Computed values

Nb5Mn3 (Im-3m) by r2SCAN => formation enthalpy 0.09 eV/atom
Ca4P2Se (No. 62) by r2SCAN => formation enthalpy -1.60 eV/atom
FeSi3 (No. 64) by r2SCAN => formation enthalpy 0.09 eV/atom
NiZnSrO3 (No. 59) by r²SCAN+U => formation enthalpy -1.94 eV/atom
Cr9Cd3AsS15 (No. 6) by r2SCAN => formation enthalpy -0.94 eV/atom
Cu13Sb10 (No. 147), no spin by r²SCAN+rVV10 => formation enthalpy 0.05 eV/atom
Ni3P (No. 86) by r²SCAN+rVV10 => formation enthalpy -0.43 eV/atom [expt.: Ni3P (I-4): formation enthalpy = -47.83 kcal/mol, or -0.5185 eV/atom (298 K)]
VIn6Na9S16 (No. 3) by HSE06 => formation enthalpy -1.00 eV/atom
Nb2OTe2 (P4/mmm) by r²SCAN+rVV10 => formation enthalpy -1.10 eV/atom
Be2VP2O8 (No. 165) by r²SCAN+U => formation enthalpy -2.71 eV/atom
MgMn3Ni4Sb4 (P-43m) by r2SCAN => formation enthalpy -0.39 eV/atom
Ga2BaGeTe5 (No. 6) by r2SCAN => formation enthalpy -0.59 eV/atom
ScCa4AsS4 (No. 129) by r2SCAN => formation enthalpy -2.26 eV/atom
KSr9Ti6V4N20 (P1) by r2SCAN => formation enthalpy -1.44 eV/atom
HfInAg3O5 (No. 11) by r2SCAN => formation enthalpy -1.50 eV/atom
NbSeO4 (Cmm2) by r²SCAN+rVV10 => formation enthalpy -1.90 eV/atom